Calculated properties

In the lab, KCl (Fm-3m) shows a band gap of 8.5 eV (NaCl type).
Q: What does DFT (LDA) give for rock-salt muriate of potash?
A: The calculated bandgap energy is 5.1 eV.

Task: estimate the DFT (r2SCAN) result for the ordered Zr$_{0.2}$Ti$_{0.8}$N (001) surface in Immm, No. 71 (22.8 Å thick).
Answer: calculated bandgap energy 0.0 eV

Q: What does DFT (PBEsol) give for ordered PdGe$_{0.125}$Si$_{0.875}$ in Pm, No. 6?
A: The calculated bandgap energy is 0.0 eV.

Q: What does HSE06@PBE give for NaRbClI in P4mm, No. 99?
A: The calculated bandgap energy is 4.6 eV.

Q: What does revTPSS give for the (100) surface plane of titanium orthosilicate (TiSiO$_4$) in Cmmm, No. 65 (15.6 Å thick)?
A: The calculated bandgap energy is 1.1 eV.

In experiments on bulk YTaO4 (phase not stated), the optical gap is 5.0 eV (luminescence excitation spectrum).
Q: What does DFT (PBEsol) give for the (100) surface plane of yttrium orthotantalate (YTaO$_4$) in P2$_1$, No. 4 (15.3 Å thick)?
A: The calculated bandgap energy is 2.8 eV.

Q: What does hybrid DFT (HSE06) give for the Cd$_3$SeTe$_2$ (100) surface in I-4m2, No. 119 (9.0 Å thick)?
A: The calculated bandgap energy is 2.1 eV.

Q: What does hybrid DFT (HSE06) give for the GaIn$_3$As$_2$Sb$_2$ (010) surface in Cm, No. 8 (4.4 Å thick)?
A: The calculated bandgap energy is 1.9 eV.